Calculated properties

According to r2SCAN+U, BaCoF4 in I4/mcm, no. 140 has a heat of formation of -3.18 eV/atom. At the r²SCAN level, V2MoAu in P4/nmm shows a bare conduction-electron plasma energy E_p of 3.29 eV, a first (lowest) plasmon energy of 11.17 eV, a plasmonic quality factor −ε_1/ε_2 at 633 nm of 0.24, a solar absorptance α_s (opaque) of 35 %, a luminous transmittance of a 10 nm thick film of 14 % and a hyperbolic window width of 0.00 eV. According to r²SCAN, AgAu3Cu2 in P4/mmm, no. 123 has a resistivity–mean free path product along the worst axis of 10.6 ×10⁻¹⁶ Ω m². According to r²SCAN, HfPt2 in Cmcm, no. 63 has an elastic stiffness C44 of 35.2 GPa, an elastic stiffness C55 of 76.9 GPa and an elastic stiffness C66 of 78.4 GPa.